Simulation summary

* AlB2-type holmium diboride, (0001)-plane biaxial strain: +1%: PBE+U (remark: doubtful) density of states within about 0.2 eV of the Fermi level 0.315 states/eV per atom, spin polarisation near the Fermi level -1.56 %
* intermetallic Pt2Al3 (P-3m1), under 12 GPa pressure: PBE density of states within about 0.2 eV of the Fermi level 0.164 states/eV per atom
* palladium nickel silicide PdNiSi (P3m1), +0.5% axial strain in the [1-100] direction: r2SCAN (remark: doubtful: it relaxed to a cell whose proportions differ from the given one's by over 8%) density of states within about 0.2 eV of the Fermi level 0.391 states/eV per atom, energy relative to the unstrained cell 0.131 meV/atom, uniaxial stress, positive in tension 0.706 GPa
* HfZrTiN3 (P3m1): PBEsol density of states within about 0.2 eV of the Fermi level 0.337 states/eV per atom